Computed values

(111)-oriented Si slab with one Si-H bond per top atom, to which 1.7 HCl per nm² is then added, recoil ejection of SiH2 from the surface, kick along the outward normal to the group SiH2 as a whole, which has 2 Si-Si bonds to the surface and whose Si lies 0.93 Å below the highest atom, 1.15 nm² cell at 0 K, one trajectory after a recoil of 6.658 eV / r2SCAN molecular dynamics / restoring force on SiH₂ at 8.31 fs 2.67 eV/Å / restoring force on SiH₂ at 17.41 fs 3.44 eV/Å / restoring force on SiH₂ at 27.21 fs 3.31 eV/Å / restoring force on SiH₂ at 41.74 fs 2.00 eV/Å / restoring force on SiH₂ at 64.78 fs 0.3 eV/Å